{"formula": "chd adsorbed on Mo(111)", "case": "chd: 1,3-cyclohexadiene", "xc": "rev-vdW-DF2", "adsorption-induced change in zero-point energy [eV]": -0.07, "total net Bader charge summed over the adsorbate atoms [e]": -0.88, "adsorption-induced work function change at a coverage of one adsorbate per 1.2 nm² [eV]": -0.53, "upper end of the adsorbate's harmonic vibrational spectrum [cm-1]": 3059}
{"formula": "Co(tmeda)Cl2 adsorbed on Al/Co-terminated CoAl(110)", "case": "tmeda: tetramethylethylenediamine", "xc": "rev-vdW-DF2", "remark": "some starts fell apart, so it may be short-lived", "adsorption-induced change in zero-point energy [eV]": 0.01, "total net Bader charge summed over the adsorbate atoms [e]": -0.68, "adsorption-induced work function change at a coverage of one adsorbate per 1.6 nm² [eV]": -1.37, "upper end of the adsorbate's harmonic vibrational spectrum [cm-1]": 3065}
{"formula": "adsorbed Al(CH3CH(CH2)CH3)2[MeC(NMe)2] on the aluminum/nickel-terminated (110) surface of NiAl", "case": "Me-amd: N,N'-dimethylacetamidinate", "xc": "rev-vdW-DF2", "adsorption-induced change in zero-point energy [eV]": 0.04, "total net Bader charge summed over the adsorbate atoms [e]": -0.47, "adsorption-induced work function change at a coverage of one adsorbate per 1.64 nm² [eV]": -0.81, "upper end of the adsorbate's harmonic vibrational spectrum [cm-1]": 3093}
{"formula": "CH3CHCH2 adsorbed on the Si-terminated C54 TiSi2(111) surface", "xc": "rev-vdW-DF2", "adsorption-induced change in zero-point energy [eV]": 0.03, "total net Bader charge summed over the adsorbate atoms [e]": -1.18, "adsorption-induced work function change at a coverage of one adsorbate per 1.36 nm² [eV]": -0.35, "upper end of the adsorbate's harmonic vibrational spectrum [cm-1]": 3003}
{"formula": "BF3* on Ir(111)", "xc": "rev-vdW-DF2", "adsorption-induced change in zero-point energy [eV]": 0.01, "total net Bader charge summed over the adsorbate atoms [e]": -0.05, "adsorption-induced work function change at a coverage of one adsorbate per 1.03 nm² [eV]": -0.04, "upper end of the adsorbate's harmonic vibrational spectrum [cm-1]": 1390}
{"formula": "AlBr adsorbed on Al-terminated Al3Ti(110)", "xc": "rev-vdW-DF2", "adsorption-induced change in zero-point energy [eV]": 0.04, "total net Bader charge summed over the adsorbate atoms [e]": -0.25, "adsorption-induced work function change at a coverage of one adsorbate per 1.4 nm² [eV]": 0.23, "upper end of the adsorbate's harmonic vibrational spectrum [cm-1]": 450}
{"formula": "Cu(dmap)2 adsorbed on Al-terminated θ-CuAl2(001)", "case": "dmap: 1-dimethylamino-2-propoxide", "xc": "rev-vdW-DF2", "adsorption-induced change in zero-point energy [eV]": 0.03, "total net Bader charge summed over the adsorbate atoms [e]": -2.03, "adsorption-induced work function change at a coverage of one adsorbate per 1.83 nm² [eV]": -1.17, "upper end of the adsorbate's harmonic vibrational spectrum [cm-1]": 3051}
{"formula": "Al(acac)(CH3)2/Rh(111)", "case": "acac: acetylacetonate", "xc": "rev-vdW-DF2", "remark": "a bond is so stretched that an adsorbate may be little more than its pieces; some starts fell apart, so it may be short-lived", "adsorption-induced change in zero-point energy [eV]": -0.05, "total net Bader charge summed over the adsorbate atoms [e]": 0.03, "adsorption-induced work function change at a coverage of one adsorbate per 1.57 nm² [eV]": -0.74, "upper end of the adsorbate's harmonic vibrational spectrum [cm-1]": 3036}